First-principles data

We ran harmonic transition-state theory on r2SCAN+rVV10//rev-vdW-DF2 on CH3CNC(ads) → CH2CNC(ads) + H(ads) on the Ru(0001) surface (remark: the same calculation in rev-vdW-DF2 missed its lab check on barriers) and found that its log10 of the forward rate constant in s⁻¹ (200 °C) is 9.8, its log10 of the forward rate constant in s⁻¹ (300 °C) is 10.3, its log10 of the forward rate constant in s⁻¹ (400 °C) is 10.7 and its log10 of the backward rate constant in s⁻¹ (300 °C, per site at unit coverages) is 7.5.